Simulation summary

Compound, Symmetry, Case, Functional, Remark, Substitution energy [eV]
InGa₄Al₃P₈, P4̄2m, "Ge_P center (next to 1 Al, 2 Ga and 1 In), on 1 of 16 sublattice sites", DFT (LDA), doubtful: it includes the strain energy of another functional's geometry, 1.63
CdAs₂, I4₁22, "Mn_Cd center, on 1 of 16 sublattice sites", DFT-PBEsol, -, 0.97
Sn2Ge3Si3, Amm2, "As substituting for Sn, 1 in 8", DFT-PBEsol, -, 0.25
HfZr₄TiN₆, P4mm, "Se_N center (site 6 of 6), on 1 of 24 sublattice sites", DFT (LDA), doubtful: it includes the strain energy of another functional's geometry, 5.83
weberite-type MgAg₂InF₇, -, "Hg_In center, on 1 of 4 sublattice sites", DFT-HSE06, doubtful: it includes the strain energy of another functional's geometry, 5.66
HfPtSi, Pnma, "Mn_Si center, on 1 of 8 sublattice sites", AM05, doubtful: it includes the strain energy of another functional's geometry, 2.85
TiNbGe, P4/nmm, "Sc_Ti center, on 1 of 8 sublattice sites", DFT-PBEsol, -, 0.69
MgFe₂O₄, P2/m, "Sn_Fe center, on 1 of 8 sublattice sites", DFT-PBEsol, -, 0.58